First-principles data

Formula	Symmetry	Functional	Computed E_gap [eV]	lab value
tetragonal germanium disulphide	I-42d	G0W0 with spin-orbit coupling	4.05	GeS2 (phase not stated): band gap = 3.4 eV
BaGe2Ir3	P6/mmm	r2SCAN meta-GGA	0.00	-
InAl3N4	Cm	DD-RSH-CAM with spin-orbit coupling	4.10	-
trirutile iron(III) tellurate	-	r2SCAN meta-GGA	1.44	-